Computed values

At the PBE0-D3(BJ)/SMD//B3LYP-D4 with no outer waters level, the aqueous conversion of [Sc(C2H4NO2)(OH)(H2O)4]⁺ (pentagonal bipyramidal, singlet, ligand bound by 1 amine N and 1 carboxyl O) to [Sc(C2H5NO2)(OH)2(H2O)3]⁺ (octahedral, singlet, ligand bound by 1 carboxyl O, protonated at amine N) (balanced by liquid water; ligand, in any protonation state: glycinate) (remark: not checked against measurements) shows a standard-state Gibbs free energy change (25 °C) of 4.1 kJ mol⁻¹.

At the ωB97M-V/SMD//B3LYP-D4 with no outer waters level, the aqueous conversion of [Hf(C6H5O)(OH)(H2O)6]²⁺ (dodecahedral, singlet, ligand bound by 1 phenolic O) to [Hf(C6H5O)(OH)(H2O)4]²⁺ (octahedral, singlet, ligand bound by 1 phenolic O) (balanced by liquid water; ligand, in any protonation state: phenolate) (remark: not checked against measurements) shows a standard-state Gibbs free energy change (25 °C) of 0.7 kJ mol⁻¹.

At the LC-ωPBE-D3(BJ)/SMD//B3LYP-D4 with no outer waters level, the aqueous conversion of [Hf(C2H2O3)(H2O)6]²⁺ (dodecahedral, singlet, ligand bound by 1 alcohol O and 1 carboxyl O) to [Hf(C2H3O3)(OH)(H2O)4]²⁺ (pentagonal bipyramidal, singlet, ligand bound by 1 alcohol OH and 1 carboxyl O, protonated at coordinated alcohol O) (balanced by liquid water; ligand, in any protonation state: glycolate) (remark: not checked against measurements) shows a standard-state Gibbs free energy change (25 °C) of -9.9 kJ mol⁻¹.

At the LC-ωPBE-D3(BJ)/SMD//B3LYP-D4 with no outer waters level, the aqueous conversion of [Co(C2H5O7P2)(H2O)3] (octahedral, quintet, ligand bound by 1 alcohol O and 2 phosphoryl O, protonated at phosphoryl O ×2) to [Co(C2H5O7P2)(H2O)3] (octahedral, singlet, ligand bound by 1 alcohol O and 2 phosphoryl O, protonated at phosphoryl O ×2) (ligand, in any protonation state: 1-hydroxyethane-1,1-diphosphonate) (remark: not checked against measurements; a ligand is largely a radical, so the oxidation state is only formal) shows a standard-state Gibbs free energy change (25 °C) of 4.1 kJ mol⁻¹.

At the PBE0-D3(BJ)/SMD//B3LYP-D4 with no outer waters level, the aqueous conversion of [Co(H2PO4)2(H2O)4]⁺ (octahedral, singlet, ligand bound by 2 phosphoryl O, protonated at phosphoryl O ×4) to [Co(H2PO4)(H3PO4)(OH)(H2O)2]⁺ (trigonal bipyramidal, quintet, ligand bound by 2 phosphoryl O, protonated at phosphoryl O ×5) (balanced by liquid water; ligand, in any protonation state: phosphate) (remark: not checked against measurements) shows a standard-state Gibbs free energy change (25 °C) of 2.8 kJ mol⁻¹.

At the r2SCAN-D4/SMD//B3LYP-D4 with no outer waters level, the aqueous conversion of [Ru(C2H7NO)2(H2O)2]²⁺ (octahedral, singlet, ligand bound by 2 alcohol OH and 2 amine N, protonated at coordinated alcohol O ×2) to [Ru(C2H7NO)2(H2O)4]²⁺ (octahedral, singlet, ligand bound by 2 amine N, protonated at alcohol O ×2) (balanced by liquid water; ligand, in any protonation state: ethanolamine) (remark: not checked against measurements) shows a standard-state Gibbs free energy change (25 °C) of 38.8 kJ mol⁻¹.

According to ωB97M-V/SMD//B3LYP-D4 with no outer waters, the aqueous conversion of [Ce(C6H5O7)(H2O)5]⁺ (dodecahedral, singlet, ligand bound by 1 alcohol O and 2 carboxyl O, protonated at carboxyl O) to [Ce(C6H6O7)(OH)(H2O)3]⁺ (pentagonal bipyramidal, singlet, ligand bound by 1 alcohol O and 2 carboxyl O, protonated at carboxyl O ×2) (balanced by liquid water; ligand, in any protonation state: citrate) (remark: not checked against measurements) has a standard-state Gibbs free energy change (25 °C) of 9.2 kJ mol⁻¹.

At the ωB97M-V/SMD//B3LYP-D4 with no outer waters level, the aqueous conversion of [Ce(CH4N2O)(H2O)7]³⁺ (dodecahedral, doublet, ligand bound by 1 carbonyl O) to [Ce(CH4N2O)(H2O)6]³⁺ (capped trigonal prismatic, doublet, ligand bound by 1 carbonyl O) (balanced by liquid water; ligand, in any protonation state: urea) (remark: not checked against measurements) shows a standard-state Gibbs free energy change (25 °C) of 9.9 kJ mol⁻¹.

At the ωB97M-V/SMD//B3LYP-D4 with no outer waters level, the aqueous conversion of [Co(C7H3NO4)(H2O)3] (distorted octahedral, quartet, ligand bound by 2 carboxyl O and 1 ring N) to [Co(C7H3NO4)(H2O)4] (octahedral, quartet, ligand bound by 1 carboxyl O and 1 ring N) (balanced by liquid water; ligand, in any protonation state: dipicolinate) (remark: not checked against measurements) shows a standard-state Gibbs free energy change (25 °C) of 16.5 kJ mol⁻¹.

At the r2SCAN-D4/SMD//B3LYP-D4 with no outer waters level, the aqueous conversion of [Nb(C6H4O2)(C6H5O2)(OH)2(H2O)] (distorted octahedral, singlet, ligand bound by 3 phenolic O, protonated at phenolic O) to [NbO(C6H5O2)2(OH)(H2O)] (octahedral, singlet, ligand bound by 2 phenolic O and 1 phenolic OH, protonated at coordinated phenolic O and phenolic O) (balanced by liquid water; ligand, in any protonation state: catecholate) (remark: not checked against measurements) shows a standard-state Gibbs free energy change (25 °C) of 21.0 kJ mol⁻¹.

According to PBE0-D3(BJ)/SMD//B3LYP-D4 with no outer waters, the aqueous conversion of [Y(C6H5O2)(H2O)6]²⁺ (dodecahedral, singlet, ligand bound by 1 phenolic O and 1 phenolic OH, protonated at coordinated phenolic O) to [Y(C6H5O2)(H2O)5]²⁺ (capped trigonal prismatic, singlet, ligand bound by 1 phenolic O and 1 phenolic OH, protonated at coordinated phenolic O) (balanced by liquid water; ligand, in any protonation state: catecholate) (remark: not checked against measurements) has a standard-state Gibbs free energy change (25 °C) of 1.4 kJ mol⁻¹.

According to ωB97M-V/SMD//B3LYP-D4 with 12 explicit outer waters and a learned potential's vibrations, the aqueous conversion of [Mn(C3H2O4)(OH)(H2O)4]⁻ (octahedral, sextet, ligand bound by 1 carboxyl O) to [Mn(C3H2O4)(OH)(H2O)3]⁻ (trigonal bipyramidal, sextet, ligand bound by 1 carboxyl O) (balanced by liquid water; ligand, in any protonation state: malonate) (remark: not checked against measurements; unsure by about 10 kJ/mol) has a standard-state Gibbs free energy change (25 °C) of 15.0 kJ mol⁻¹.

At the ωB97M-V/SMD//B3LYP-D4 with 12 explicit outer waters and a learned potential's vibrations level, the aqueous conversion of [Cu(C4H4O4)(H2O)2]⁻ (seesaw, singlet, ligand bound by 2 carboxyl O) to [Cu(C4H5O4)(OH)]⁻ (linear, singlet, ligand bound by 1 carboxyl O, protonated at carboxyl O) (balanced by liquid water; ligand, in any protonation state: succinate) (remark: not checked against measurements; unsure by about 10 kJ/mol) shows a standard-state Gibbs free energy change (25 °C) of 38.0 kJ mol⁻¹.

According to ωB97M-V/SMD//B3LYP-D4 with no outer waters, the aqueous conversion of [Y(C6H4O7)(H2O)5]⁻ (dodecahedral, singlet, ligand bound by 1 alcohol O and 2 carboxyl O) to [Y(C6H5O7)(OH)(H2O)4]⁻ (dodecahedral, singlet, ligand bound by 1 alcohol OH and 2 carboxyl O, protonated at coordinated alcohol O) (balanced by liquid water; ligand, in any protonation state: citrate) (remark: not checked against measurements) has a standard-state Gibbs free energy change (25 °C) of 1.3 kJ mol⁻¹.

At the ωB97M-V/SMD//B3LYP-D4 with no outer waters level, the aqueous conversion of [Ga(C5H7NO4)(H2O)3]⁺ (octahedral, singlet, ligand bound by 1 amine N and 2 carboxyl O) to [Ga(C5H8NO4)(OH)(H2O)2]⁺ (octahedral, singlet, ligand bound by 1 amine N and 2 carboxyl O, protonated at carboxyl O) (balanced by liquid water; ligand, in any protonation state: L-glutamate) (remark: not checked against measurements) shows a standard-state Gibbs free energy change (25 °C) of 4.5 kJ mol⁻¹.

At the ωB97M-V/SMD//B3LYP-D4 with no outer waters level, the aqueous conversion of [Co(HSO4)(H2O)5]²⁺ (octahedral, singlet, ligand bound by 1 sulfuryl O, protonated at sulfuryl O) to [Co(HSO4)(H2O)5]²⁺ (octahedral, quintet, ligand bound by 1 sulfuryl O, protonated at sulfuryl O) (ligand, in any protonation state: sulfate) (remark: not checked against measurements) shows a standard-state Gibbs free energy change (25 °C) of 48.7 kJ mol⁻¹.

At the PBE0-D3(BJ)/SMD//B3LYP-D4 with no outer waters level, the aqueous conversion of [CdBr(H2O)5]⁺ (distorted octahedral, singlet) to [CdBr(H2O)4]⁺ (trigonal bipyramidal, singlet) (balanced by liquid water) (remark: not checked against measurements) shows a standard-state Gibbs free energy change (25 °C) of 1.1 kJ mol⁻¹.

According to r2SCAN-D4/SMD//B3LYP-D4 with no outer waters, the aqueous conversion of [Cu(C5H7O2)2(H2O)2] (octahedral, doublet, ligand bound by 4 carbonyl O) to [Cu(C5H7O2)2] (square planar, doublet, ligand bound by 4 carbonyl O) (balanced by liquid water; ligand, in any protonation state: acetylacetonate) (remark: not checked against measurements) has a standard-state Gibbs free energy change (25 °C) of -7.4 kJ mol⁻¹.

At the PBE0-D3(BJ)/SMD//B3LYP-D4 with no outer waters level, the aqueous conversion of [SbBr(OH)2(H2O)] (seesaw, singlet) to [SbBr(OH)2(H2O)2] (square pyramidal, singlet) (balanced by liquid water) (remark: not checked against measurements) shows a standard-state Gibbs free energy change (25 °C) of 11.3 kJ mol⁻¹.

According to LC-ωPBE-D3(BJ)/SMD//B3LYP-D4 with no outer waters, the aqueous conversion of [Fe(C2H8N2)(OH)(H2O)3]⁺ (distorted octahedral, quintet, ligand bound by 2 amine N) to [Fe(C2H8N2)(OH)(H2O)2]⁺ (trigonal bipyramidal, quintet, ligand bound by 2 amine N) (balanced by liquid water; ligand, in any protonation state: ethylenediamine) (remark: not checked against measurements) has a standard-state Gibbs free energy change (25 °C) of -11.1 kJ mol⁻¹.

At the PBE0-D3(BJ)/SMD//B3LYP-D4 with no outer waters level, the aqueous conversion of [Ni(C3H4N2)2(OH)(H2O)3]⁺ (octahedral, triplet, ligand bound by 2 ring N, protonated at ring N ×2) to [Ni(C3H3N2)(C3H4N2)(H2O)4]⁺ (octahedral, triplet, ligand bound by 2 ring N, protonated at ring N) (balanced by liquid water; ligand, in any protonation state: imidazole) (remark: not checked against measurements) shows a standard-state Gibbs free energy change (25 °C) of 3.2 kJ mol⁻¹.

At the ωB97M-V/SMD//B3LYP-D4 with no outer waters level, the aqueous conversion of [Cu(NH3)3(H2O)3]³⁺ (octahedral, singlet) to [Cu(NH3)3(H2O)2]³⁺ (square pyramidal, singlet) (balanced by liquid water) (remark: not checked against measurements) shows a standard-state Gibbs free energy change (25 °C) of 6.9 kJ mol⁻¹.

At the ωB97M-V/SMD//B3LYP-D4 with 12 explicit outer waters and a learned potential's vibrations level, the aqueous conversion of [Hf(H3SiO4)(OH)2(H2O)3]⁺ (octahedral, singlet, ligand bound by 1 O, protonated at O ×3) to [Hf(H3SiO4)(OH)2(H2O)4]⁺ (capped trigonal prismatic, singlet, ligand bound by 1 O, protonated at O ×3) (balanced by liquid water; ligand, in any protonation state: silicate) (remark: not checked against measurements; unsure by about 10 kJ/mol) shows a standard-state Gibbs free energy change (25 °C) of 13.0 kJ mol⁻¹.

According to LC-ωPBE-D3(BJ)/SMD//B3LYP-D4 with no outer waters, the aqueous conversion of [Sn(C2H7NO)(OH)(H2O)]⁺ (distorted seesaw, singlet, ligand bound by 1 alcohol OH and 1 amine N, protonated at coordinated alcohol O) to [Sn(C2H7NO)(OH)]⁺ (trigonal pyramidal, singlet, ligand bound by 1 alcohol OH and 1 amine N, protonated at coordinated alcohol O) (balanced by liquid water; ligand, in any protonation state: ethanolamine) (remark: not checked against measurements) has a standard-state Gibbs free energy change (25 °C) of -1.0 kJ mol⁻¹.